First-principles data

Calculations on a single Mn atom adsorbed on Cu(100) at a biaxial strain of −1.5% with r²SCAN+rVV10 yield a d_min(adatom–Cu) at the saddle point of the lowest-energy hopping path of 2.40 Å, an adatom z coordinate at the saddle point of the easiest hop, with the clean surface's topmost atom at z = 0 of 1.98 Å, a Bader charge at the saddle point for the most favorable hop of 0.53 e and a Hirshfeld spin moment (absolute value) of the diffusing adatom at the top of the lowest hopping barrier of 4.96 μ_B.